Formula & Space group & System & Method & Change in cell volume [%] \\
\hline
γ-TiAl & P4/mmm & at 9 GPa & DFT (PBEsol) & -6.365 \\
Eu$_{2}$CdZn & P4/mmm & at 3 GPa & DFT (PBEsol) & -6.233 \\
Hf$_{4}$ZrN$_{5}$ & R-3m & at 3 GPa & DFT (PBEsol) & -1.018 \\
TlBiS2 & R-3m & at 2 GPa & DFT (r2SCAN) & -3.917 \\